## β-Si3N4(0001) (NH2: 6.0 nm⁻², NH: 6.0 nm⁻²), etch step (*N)2(*NH)Ti(NH2) + HF(g) + H2O(g) → (*N)2(*NH)TiF + H2O(g) + NH3(g) (HF replacing NH2, with H2O as the proton's relay; Ti in place of the reacting Si atom), 1.50 nm² cell
HSE06-D3(BJ)//r2SCAN+rVV10 with a CCSD(T) cluster correction results
remark: not checked against measurements; a proton is already shared or passed in the adsorbed state
energy of co-adsorption of both molecules prior to reaction (exothermic negative): -1.51 eV

## H/Ge(111) at a coverage of one H on every top-layer Ge atom, etch step (*Ge)SiBr3 + HF(g) + H2O(g) → *GeH + H2O(g) + SiBr3F(g) (HF breaking the last Si-Ge back bond, with H2O as the proton's relay), 1.25 nm² cell
HSE06-D3(BJ)//r2SCAN+rVV10 with a ωB97M-V cluster correction results
remark: not checked against measurements
energy of co-adsorption of both molecules prior to reaction (exothermic negative): -0.72 eV
energy of the separated products relative to the separated reactants: -0.54 eV
adsorbed product complex energy with respect to the isolated reactants: -1.09 eV
product desorption energy (total for both gas molecules): 0.55 eV

## hydroxylated α-cristobalite SiO2(101) (single silanols, 4.9 OH/nm²), reaction O-SiCl3* + H2O + pyridine → O-SiCl2(OH)* + pyridine·HCl (co-reactant's ligand exchange; following O-H* + SiCl4 → O-SiCl3* + HCl; the grafted Si is bonded to one O of the surface), 1.63 nm² cell
HSE06-D3(BJ)//r2SCAN+rVV10 with a ωB97M-V cluster correction results
remark: not checked against measurements
co-adsorption energy, both molecules, before reaction (negative = bound): -1.74 eV
energy of the separated products relative to the separated reactants: -0.57 eV
reaction energy ΔE from non-interacting reactants to adsorbed products, desorption not included: -2.15 eV
ΔE for desorption of the volatile product: 1.57 eV

## OH/H-terminated GaAs(110) (OH on every top Ga, H on every top As), etch step *Ga + *OH + HCl(g) + H2O(g) → *Ga-Cl + H2O(g) + H2O(g) (HCl turning OH into H2O, with H2O as the proton's relay), 1.35 nm² cell
ωB97M-V//r2SCAN+rVV10 results
remark: not checked against measurements; the surface is metastable, as it has a lower form
E_ads of both molecules together before reaction (negative if bound): -1.03 eV
net reaction energy including product desorption, relative to the separated reactants: -0.43 eV
ΔE_rxn (separated reactants → separated products, most favourable site found): -0.83 eV
final-state energy before desorption, relative to the separated reactants: -1.75 eV